Computed values

a 4-layer stack of WS2 in AbA CaC AcA CbC stacking, sites lettered from the bottom, anions in capitals / r2SCAN+rVV10 / spacing between the facing atomic planes of layers 1 and 2 (from the bottom): 3.130 Å / spacing between the facing atomic planes of layers 2 and 3 (from the bottom): 3.129 Å / spacing between the facing atomic planes of layers 3 and 4 (from the bottom): 3.130 Å